Calculated properties

Q: What does r2SCAN+rVV10 give for a single Sn atom adsorbed at an A-type, square-microfaceted step of Zn(0001)?
A: The first-neighbor distance to Zn at the foot of the step is 2.76 Å, the q_Bader at the step foot is 0.08 e and the absolute value of the Hirshfeld magnetic moment at the step's foot is 0.00 μB.